Calculated properties

1. Tl3Mn2VTe6 (space group C2/m): r²SCAN+rVV10 D(EF) 0.39 per eV per atom
2. Hf3Pt12Cu (space group P4/mmm): DFT (r2SCAN) D(EF) 0.55 per eV per atom
3. La2ZrAg (space group P4/mmm): DFT (r2SCAN) D(EF) 0.93 per eV per atom
4. BaAuAl3 (space group I4mm): DFT (r2SCAN) D(EF) 0.44 per eV per atom
5. Y3RuPt2 (space group Cmmm): DFT (r2SCAN) D(EF) 0.49 per eV per atom
6. Mg4Ag5Sn (space group P4/mmm): DFT (r2SCAN) D(EF) 0.25 per eV per atom
7. NaMn3Br8 (space group C2/m): r²SCAN+U+rVV10 D(EF) 0.48 per eV per atom
8. YSn3 (space group Cmcm): DFT (r2SCAN) D(EF) 0.33 per eV per atom
9. La6As3P2Te (space group C2/m): r²SCAN+rVV10 D(EF) 0.21 per eV per atom
10. Sr8Cu4Mn6O15S4 (space group C2/m): DFT (r2SCAN) D(EF) 0.058 per eV per atom
11. YNiRu2C (space group P4/mmm): DFT (r2SCAN) D(EF) 0.32 per eV per atom
12. Hf6ZrTi2 (space group P6/mmm): DFT (r2SCAN) D(EF) 0.72 per eV per atom
13. CaFe4Sn6 (space group Fmm2): DFT (r2SCAN) D(EF) 0.51 per eV per atom
14. Nb6RuIr5 (space group C2/m): DFT (r2SCAN) D(EF) 0.82 per eV per atom
15. Ba2Sr3Bi3 (space group P63/mcm): r²SCAN+rVV10 D(EF) 0.13 per eV per atom
16. Sr3AgGa2 (space group Cmmm): DFT (r2SCAN) D(EF) 0.58 per eV per atom